Calculated properties

Ba3In2Si4 in C2/m was studied in r2SCAN, where its density of states at the Fermi energy equals 0.18 per eV per atom. GaNi4Sc in F-43m was studied in r2SCAN, where its density of states at the Fermi energy equals 0.74 per eV per atom. Within r2SCAN, Al2Cu2Sr3 in Pbcm is found to have a density of states at the Fermi energy of 0.56 per eV per atom. Fe3RuZr2 in P6_3/mmc was studied in r2SCAN, where its density of states at the Fermi energy equals 0.58 per eV per atom. Mg3Pt2Sc3 in P-62m was studied in r2SCAN, where its density of states at the Fermi energy equals 0.64 per eV per atom. Within r2SCAN, Co2Ga3Sc2 in C2/m is found to have a density of states at the Fermi energy of 0.47 per eV per atom. Within r2SCAN, Cu5Sc12Sn in Immm is found to have a density of states at the Fermi energy of 0.62 per eV per atom. Within r2SCAN, Cs2F12MgZn3 in R-3m is found to have a density of states at the Fermi energy of 0.27 per eV per atom. Within r2SCAN, Mn24Fe5 in Fmm2 is found to have a density of states at the Fermi energy of 0.82 per eV per atom. Within r2SCAN, beta1-PdZn is found to have a density of states at the Fermi energy of 0.29 per eV per atom. Within r2SCAN, Co2CrSi in Fm-3m is found to have a density of states at the Fermi energy of 0.51 per eV per atom. Au4CuMg3 in P4/mmm was studied in r2SCAN, where its density of states at the Fermi energy equals 0.27 per eV per atom.